Calculations on the initial uptake of tricarbonyl(2,3-dimethylbutadiene)ruthenium with no inhibitor on bare TiC(100) versus methylated amorphous SiO2 (a model of SiOCH), with 2.8 Si-CH3 and 1.4 OH per nm² (precursor at 10 Pa) with transition-state theory on rev-vdW-DF2//r2SCAN+rVV10 (no better than guessing on published processes) (remark: this method missed its lab check on sticking probabilities; first steps on ideal surfaces, not a film's selectivity; one patch of a glass that a learned potential made; the slab may have a lower form; this approach missed its lab check on selectivity; uptake on SiOCH may be too low; uptake on TiC(100) may be too high) yield a log₁₀ of the uptake selectivity ratio, TiC(100) over SiOCH, at 150 °C of 14.3.